Computed values

| Crystal | Space group | Case | Method | Remark | Result |
|---|---|---|---|---|---|
| trigonal MnNa<sub>2</sub>F<sub>6</sub> | P-31m | - | PET-OMat-S (machine-learned potential) | - | lowest Γ-point phonon frequency excluding acoustic modes (imaginary reported as negative) 20.35 1/cm |
| Pt2NiSn | P4/mmm | - | LDA | - | lowest Γ-point phonon frequency excluding acoustic modes (imaginary reported as negative) 80.54 1/cm |
| tetragonal Al<sub>5</sub>CoRu<sub>5</sub>Mo | I-4m2 | - | PBEsol | - | lowest Γ-point phonon frequency excluding acoustic modes (imaginary reported as negative) 123.1 1/cm |
| MgZnSeTe | R3m | - | PET-MAD-S 1.6 (machine-learned potential) | - | lowest Γ-point phonon frequency excluding acoustic modes (imaginary reported as negative) 48.53 1/cm |
| orthorhombic Cr<sub>4</sub>V<sub>3</sub>Si | Pmmm | - | MACE-MPA-0 (machine-learned potential) | - | lowest Γ-point phonon frequency excluding acoustic modes (imaginary reported as negative) 139.2 1/cm |
| triclinic C<sub>14</sub>H<sub>14</sub>N<sub>4</sub>O<sub>4</sub> | P-1 | - | rVV10 | - | lowest Γ-point phonon frequency excluding acoustic modes (imaginary reported as negative) 64.04 1/cm |
| trigonal V<sub>2</sub>MoBaO<sub>8</sub> | P-3m1 | - | PBEsol | doubtful: the result may have an error that comes from the set-up or the analysis | lowest Γ-point phonon frequency excluding acoustic modes (imaginary reported as negative) -285.8 1/cm |
| cubic Fe<sub>2</sub>HfGe | Fm-3m | - | SevenNet-0 (machine-learned potential) | - | lowest Γ-point phonon frequency excluding acoustic modes (imaginary reported as negative) 133.4 1/cm |
| tetragonal BiNdSbO<sub>4</sub>Cl | I4/mmm | - | MACE-MPA-0 (machine-learned potential) | - | lowest Γ-point phonon frequency excluding acoustic modes (imaginary reported as negative) 53.14 1/cm |
| monoclinic MnFeS<sub>3</sub> | P2<sub>1</sub>/m | - | PET-OMat-S (machine-learned potential) | - | lowest Γ-point phonon frequency excluding acoustic modes (imaginary reported as negative) 112.8 1/cm |
| monoclinic C<sub>2</sub>H<sub>6</sub>Cd | P2<sub>1</sub>/c | P = 4 GPa | PET-OMAD-S+D3(BJ) (machine-learned potential) | - | lowest Γ-point phonon frequency excluding acoustic modes (imaginary reported as negative) 34.02 1/cm |
| NiCo6In | P4/mmm | - | PBEsol | - | lowest Γ-point phonon frequency excluding acoustic modes (imaginary reported as negative) 84.22 1/cm |
| rhombohedral PtN<sub>2</sub>O<sub>2</sub> | R-3m | - | MACE-MPA-0+D3(BJ) (machine-learned potential) | doubtful: it relaxed to a cell whose proportions differ from the given one's by over 8% | lowest Γ-point phonon frequency excluding acoustic modes (imaginary reported as negative) 44.74 1/cm |
| tetragonal Cd<sub>2</sub>Mg<sub>2</sub>CsAs<sub>3</sub> | P-4m2 | - | PET-MAD-S 1.6+D3(BJ) (machine-learned potential) | - | lowest Γ-point phonon frequency excluding acoustic modes (imaginary reported as negative) 48.51 1/cm |
| tetragonal Co<sub>4</sub>Pt<sub>4</sub>Ge | I4/mmm | - | LDA | - | lowest Γ-point phonon frequency excluding acoustic modes (imaginary reported as negative) 87.22 1/cm |
| VNb3Mo3Al | R3 | - | MACE-MPA-0 (machine-learned potential) | - | lowest Γ-point phonon frequency excluding acoustic modes (imaginary reported as negative) 117.8 1/cm |
| tetragonal ordered Na<sub>0.5</sub>Li<sub>0.5</sub>Sn<sub>2</sub>Cl<sub>5</sub> | I422 | - | MACE-MPA-0 (machine-learned potential) | - | lowest Γ-point phonon frequency excluding acoustic modes (imaginary reported as negative) -160.8 1/cm |
| orthorhombic Co<sub>2</sub>TaB<sub>4</sub> | Immm | - | HSE06 | - | lowest Γ-point phonon frequency excluding acoustic modes (imaginary reported as negative) 174.7 1/cm |
| tetragonal Ni<sub>5</sub>Ag<sub>2</sub> | I4/mmm | - | EAM (force field) | - | lowest Γ-point phonon frequency excluding acoustic modes (imaginary reported as negative) 65.13 1/cm |
| monoclinic Pt<sub>2</sub>CoGe<sub>4</sub> | C2/m | - | MACE-MPA-0 (machine-learned potential) | - | lowest Γ-point phonon frequency excluding acoustic modes (imaginary reported as negative) 62.14 1/cm |
| cubic methane | I-43m | P = 1.5 GPa | HSE06+D3 | doubtful: the pseudopotential, basis or grid may have caused an error | lowest Γ-point phonon frequency excluding acoustic modes (imaginary reported as negative) 208.6 1/cm |
| hexagonal MnHfC | P-62m | - | PET-OMat-S (machine-learned potential) | - | lowest Γ-point phonon frequency excluding acoustic modes (imaginary reported as negative) 135.1 1/cm |
| orthorhombic C<sub>2</sub>H<sub>2</sub>N<sub>2</sub>S | Pnma | - | MACE-MPA-0+D3(BJ) (machine-learned potential) | - | lowest Γ-point phonon frequency excluding acoustic modes (imaginary reported as negative) 44.63 1/cm |
| orthorhombic TiGe | Cmmm | - | PET-OMat-S (machine-learned potential) | - | lowest Γ-point phonon frequency excluding acoustic modes (imaginary reported as negative) 87.66 1/cm |
| tetragonal CuNb<sub>5</sub> | P4/mmm | - | BEEF-vdW | - | lowest Γ-point phonon frequency excluding acoustic modes (imaginary reported as negative) 80.51 1/cm |
| V7Pt | I4/mmm | - | MACE-MPA-0 (machine-learned potential) | - | lowest Γ-point phonon frequency excluding acoustic modes (imaginary reported as negative) 123.5 1/cm |
| monoclinic Sn<sub>3</sub>Ru<sub>2</sub>La<sub>3</sub> | C2/m | - | PBEsol | - | lowest Γ-point phonon frequency excluding acoustic modes (imaginary reported as negative) 42.26 1/cm |
| trigonal ordered LiTaSe<sub>1.5</sub>S<sub>0.5</sub> | P3m1 | - | PBEsol | - | lowest Γ-point phonon frequency excluding acoustic modes (imaginary reported as negative) 41.39 1/cm; ⟨ε<sub>∞</sub>⟩ 12.40; long-wavelength refractive index n<sub>∞</sub> averaged over polarisation directions 3.521 |
| rhombohedral GaCuPdBa | R3m | - | HSE06 | - | lowest Γ-point phonon frequency excluding acoustic modes (imaginary reported as negative) 43.81 1/cm |
| tetragonal Co<sub>5</sub>Ti<sub>3</sub> | P4/mmm | - | PBEsol | - | lowest Γ-point phonon frequency excluding acoustic modes (imaginary reported as negative) 94.29 1/cm |
| orthorhombic LiAu<sub>3</sub>La<sub>4</sub> | Pmm2 | - | SevenNet-0 (machine-learned potential) | - | lowest Γ-point phonon frequency excluding acoustic modes (imaginary reported as negative) 20.09 1/cm |
| tetragonal Al<sub>2</sub>W<sub>2</sub>Ti | P4/mbm | - | HSE12 | - | lowest Γ-point phonon frequency excluding acoustic modes (imaginary reported as negative) 74.78 1/cm |